First-principles data

surface reaction CHCCHCHCCH₂C* + O* ⟶ CCH₂CCHCHCC* + OH* on the Ir(100) slab by harmonic transition-state theory on RPBE//rev-vdW-DF2 -> log10 of the forward rate constant in s⁻¹ (200 °C, per site at unit coverages) -0.8, log10 of the forward rate constant in s⁻¹ (300 °C, per site at unit coverages) 1.7, log10 of the forward rate constant in s⁻¹ (400 °C, per site at unit coverages) 3.4, log10 of the backward rate constant in s⁻¹ (300 °C, per site at unit coverages) 3.9